Computed values

layer of (001)-oriented m-ZrO₂ with an amorphous SiO₂ underlayer, O atom (bonded to 3 Zr at 2.05 to 2.10 Å; 5.9 Å into the monoclinic ZrO2 from the interface) in a stack by r2SCAN ΔSCF on HSE06 geometries (remark: atoms' shifts narrowly missed their lab check; one small model of the interface) -> core-level O 1s binding-energy shift (relative to the mean line inside the monoclinic ZrO2) -0.06 eV
t-ZrO₂:Yb (P42/nmc) with 12.5% Yb on the cation sublattice and 3.12% charge-compensating V_O on the O sublattice, zero pressure, one Zr₂₈Yb₄O₆₂ SQS by HSE06 (remark: not checked against measurements) -> shortest edge of the pseudocubic cell 5.109 Å, middle edge of the pseudocubic cell 5.114 Å, longest edge of the pseudocubic cell 5.153 Å
lone Co adatom on the Al-alloyed Cu(100) surface, with Al in 25% of top-layer sites by transition-state theory on r2SCAN+rVV10 (remark: not checked against measurements; the added element's arrangement is assumed) -> rate per path of hopping in the easiest direction (25 °C) 24 s⁻¹, rate per path of hopping in the easiest direction (100 °C) 4300 s⁻¹, rate per path of hopping in the easiest direction (250 °C) 1.6e+06 s⁻¹, rate per path of hopping in the easiest direction (400 °C) 4.3e+07 s⁻¹
4H-carborundum, sulfur-for-carbon substitution (S_C), 4H phase, 1×10^20 cm^-3 neutral defects on hexagonal C sites, average over crystal directions by PBEsol (partly with r2SCAN force constants) + T-matrix and Boltzmann transport (remark: the same calculation in r2SCAN missed its lab check; from a small supercell, whose images affect the defect strongly) -> lattice thermal conductivity at 300 K (free paths limited by boundaries to 20 nm) 23.9 W/(m K), lattice thermal conductivity at 300 K (free paths limited by boundaries to 100 nm) 50.7 W/(m K), lattice thermal conductivity at 300 K (free paths limited by boundaries to 1000 nm) 102 W/(m K)